When ordered GaP$_{0.2}$As$_{0.8}$ [R3m] is calculated with DFT-PBEsol, the C13 is 33.96 GPa, the C33 is 149.1 GPa, the C44 is 39.93 GPa, the Poisson's ratio ν$_{H}$ in the Hill approximation is 0.242, the estimated Vickers hardness (empirical correlation) is 6.801 GPa and the longitudinal wave velocity of the polycrystalline aggregate is 5.092 km/s.